DFT results

When AsSbSeTe2 [R3m] is calculated with vdW-DF-cx (remark: doubtful: it includes the strain energy of another functional's geometry), the E_f is -0.10 eV atom⁻¹. When RuCu3F7 [No. 8] is calculated with GGA-PBEsol, the average first-shell bond length around the Cu site is 2.414 Å. We ran r²SCAN on InB5AsSb5 [No. 156] and found that its D(E) averaged from about 0.4 eV below to about 0.4 eV above E_F is 0.076 states/eV per atom. We ran MS-PBEl on WTa2B6 [No. 166] (-1% [11-20] uniaxial strain) and found that its volume is 9.0 Å^3/atom.